DFT results

## Co4Ge2MnV in P4/mmm, No. 123
DFT-r2SCAN results
maximum on-site magnetic moment: 3.47 μ_B
net magnetization: 1.00 T
abs(P(E_F)): 100 %
E(lowest non-FM order) − E(FM): 18 meV per magnetic atom

## In3Te4 in R-3m, No. 166
r2SCAN+rVV10 results
volume per atom: 31 Å³ per atom

## GaLiO6Ti2 in Cm, No. 8
DFT-PBEsol results
computed direct band gap: 2.93 eV

## B2O6V3 in Pnnm, No. 58
r2SCAN+U results
magnetization M: 0.0 μB/atom

## MgNiO2 in P-3m1, No. 164, temperature: 300
Boltzmann equation in PET-OMat, on a structure that the potential relaxed and DFT didn't results
MLIP-BTE ⟨κ_lat⟩ at 300 K: 14.63 W/m·K
phonon thermal conductivity in the direction of highest conductivity at 300 K from Boltzmann transport calculations with an ML potential: 16.38 W/m·K
LTC in the most thermally resistive direction at 300 K from the phonon Boltzmann equation with MLIP force constants: 11.11 W/m·K
ratio of κ_L along the most conductive direction to that along the least conductive at 300 K (Boltzmann transport, ML interatomic potential): 1.47
orientation-averaged phonon thermal conductivity at 300 K excluding phonon-isotope scattering (BTE with MLIP force constants): 15.33 W/m·K
mean ratio of phonon linewidth to phonon frequency at 300 K from the Boltzmann equation with MLIP force constants: 1.44 %

## Cr5C4N in Amm2
DFT-PBEsol results
G: 290 GPa
Young modulus: 694 GPa

## MgNaP7 in P213, No. 198
r2SCAN+rVV10 results
ρ_calc: 2.42 g cm⁻³
E_coh per atom: 3.37 eV/atom

## CaNaO6TaTi in Pc, No. 7
r2SCAN with the gap of HSE06, with independent particles results
k (film, λ = 365 nm): 0.00
film RI at 365 nm: 2.39

## C3N4Zr8 in C2/m, No. 12
DFT-r2SCAN results
width of the hyperbolic energy window: 0.00 eV
chroma: 14
L* colour parameter: 76
a*: 0.00
CIE b*: 14
minimum plasma frequency over polarization directions: 3.43 eV

## HfTiO4 in P2/c, (111) surface
DFT-r2SCAN results
surface energy per unit area: 1.4 J/m^2

## AcHg2 in Imma, No. 74
anisotropic Eliashberg theory in r2SCAN results
superconducting transition temperature from anisotropic Eliashberg theory with the r2SCAN functional: 3.8 K

## MnSc in P4/mmm, No. 123
DFT-r2SCAN results
volume per atom: 19 Å³ per atom

## O8Sn3Zr in P2/m, No. 10
r2SCAN, quasi-harmonic to first order results
mean linear thermal expansion coefficient at 300 K from r2SCAN: 3.3 10⁻⁶/K
mean α_L (r²SCAN, 300–1000 K): 4.6 10⁻⁶/K
r2SCAN Grüneisen parameter γ at 300 K: 0.80
isochoric temperature derivative of pressure at 300 K from r2SCAN: 2.00 MPa/K

## As2O2S in P1, No. 1, gap: own, wavelength: 193, period: 100, width: 30, height: 150
r2SCAN+rVV10, with independent particles results
film RI at 193 nm: 2.09
k (film, λ = 193 nm): 1.29

## SeSn2Te in P21/m, No. 11, temperature: 900, carriers: electrons, doping: 19
r2SCAN's bands with HSE06's correction to the gap (with spin-orbit coupling) results
computed band gap including spin-orbit coupling: 0.91 eV

## AlNb6Ta in Pm-3, No. 200
DFT-r2SCAN results
magnetization M: 0.0 μB/atom

## Co3FeNb2Sb3 in Imm2, No. 44
DFT-r2SCAN results
G: 76 GPa
Young modulus: 196 GPa

## As2Rh2SiTe in P21, No. 4
HSEsol results
computed direct band gap: 1.02 eV
ρ_calc: 8.04 g cm⁻³

## KP2S6Sb in P21, No. 4, (1 0 -2) facet
DFT-r2SCAN results
surface energy per unit area: 0.1 J/m^2

## Lu3GeS2 in Immm, (103) surface
DFT-r2SCAN results
surface energy per unit area: 0.8 J/m^2

## CsTi6Ge6Te6 in Fmmm
DFT-r2SCAN results
volume per atom: 27 Å³ per atom

## Br7Cs3O2Ti2 in Cmcm, No. 63
r2SCAN with independent particles and HSE06's gap, at 589 nm results
birefringence Δn at 589 nm for a photon energy below the direct gap: 0.107
n at 589 nm (for ħω < direct E_g): 1.91

## In4S3 in C2/m, temperature: 600, bands: hse06, carriers: holes, doping: 19
AMSET without the carriers' screening of phonons (r2SCAN's bands fitted to HSE06's, with spin-orbit coupling) results
hole mobility at 600 K (AMSET): 7 cm²/Vs
hole drift mobility along the second-best axis at T = 600 K from AMSET: 7 cm²/Vs
fraction of hole scattering due to polar phonons in the pure crystal at 600 K: 94 %
Fröhlich scattering rate for holes in the pristine material at 600 K: 289.0 per ps
hole mobility at p = 10¹⁹ cm⁻³ and 600 K (AMSET): 6 cm²/Vs
AMSET electrical conductivity at 600 K for a hole concentration of 10¹⁹ cm⁻³: 10 S/cm

## B5CMg3 in P-6m2, No. 187
DFT-r2SCAN results
formation energy with respect to competing phases: 62 meV per atom
D(E_F): 0.16 per eV per atom